DFT results

- orthorhombic VLiRb2O4 [Cmc2_1, no. 36], electron transport: HSE06+SOC (remark: The electrons are so heavy that they may hop rather than move in bands, which the calculation assumes) Seebeck coefficient at 300 K (doping 1e+18 per cm³) -741 μV/K, Seebeck coefficient at 300 K (doping 1e+19 per cm³) -543 μV/K, Seebeck coefficient at 300 K (doping 1e+20 per cm³) -346 μV/K, Seebeck coefficient at 300 K (doping 1e+21 per cm³) -158 μV/K
- monoclinic TiCuAgTe3 [C2/m, no. 12], valence-band holes: r2SCAN+SOC (remark: The undoped crystal's own electrons and holes change the coefficient by 10 μV/K or more up to 10¹⁹ per cm³ at 300 K, up to 10²⁰ at 600 K and up to 10²⁰ at 900 K, and the second set's often at heavier doping and lower temperature too. Those values hang on the gap, and on giving electrons and holes the same relaxation time. r2SCAN usually makes a gap too narrow. HSE06 gives these bands a gap of 0.46 eV) Seebeck coefficient at 300 K (doping 1e+18 per cm³) 101 μV/K, Seebeck coefficient at 300 K (doping 1e+19 per cm³) 210 μV/K, Seebeck coefficient at 300 K (doping 1e+20 per cm³) 149 μV/K, Seebeck coefficient at 300 K (doping 1e+21 per cm³) 39 μV/K
- tetragonal Tb2O2Te [I4/mmm, no. 139], electron transport: hybrid DFT (HSE06) Seebeck coefficient at 300 K (doping 1e+18 per cm³) -628 μV/K, Seebeck coefficient at 300 K (doping 1e+19 per cm³) -430 μV/K, Seebeck coefficient at 300 K (doping 1e+20 per cm³) -232 μV/K, Seebeck coefficient at 300 K (doping 1e+21 per cm³) -52 μV/K
- monoclinic SrGeV2O8 [C2/c, no. 15], electron transport: r2SCAN+SOC Seebeck coefficient at 300 K (doping 1e+18 per cm³) -734 μV/K, Seebeck coefficient at 300 K (doping 1e+19 per cm³) -536 μV/K, Seebeck coefficient at 300 K (doping 1e+20 per cm³) -338 μV/K, Seebeck coefficient at 300 K (doping 1e+21 per cm³) -149 μV/K
- monoclinic BiSbF8 [P2_1/m, no. 11], valence-band holes: HSE06+SOC Seebeck coefficient at 300 K (doping 1e+18 per cm³) 701 μV/K, Seebeck coefficient at 300 K (doping 1e+19 per cm³) 503 μV/K, Seebeck coefficient at 300 K (doping 1e+20 per cm³) 307 μV/K, Seebeck coefficient at 300 K (doping 1e+21 per cm³) 122 μV/K
- monoclinic LiH3Se2O6 [Pc, no. 7], valence-band holes: HSE06+SOC Seebeck coefficient at 300 K (doping 1e+18 per cm³) 646 μV/K, Seebeck coefficient at 300 K (doping 1e+19 per cm³) 449 μV/K, Seebeck coefficient at 300 K (doping 1e+20 per cm³) 259 μV/K, Seebeck coefficient at 300 K (doping 1e+21 per cm³) 107 μV/K
- KLiBeF4 [P63], holes: HSE06+SOC (remark: The holes are so heavy that they may hop rather than move in bands, which the calculation assumes) Seebeck coefficient at 300 K (doping 1e+18 per cm³) 824 μV/K, Seebeck coefficient at 300 K (doping 1e+19 per cm³) 625 μV/K, Seebeck coefficient at 300 K (doping 1e+20 per cm³) 427 μV/K, Seebeck coefficient at 300 K (doping 1e+21 per cm³) 229 μV/K
- rhombohedral Ga2HgSe2 [R-3m, no. 166], electron transport: HSE06+SOC Seebeck coefficient at 300 K (doping 1e+18 per cm³) -442 μV/K, Seebeck coefficient at 300 K (doping 1e+19 per cm³) -249 μV/K, Seebeck coefficient at 300 K (doping 1e+20 per cm³) -96 μV/K, Seebeck coefficient at 300 K (doping 1e+21 per cm³) -34 μV/K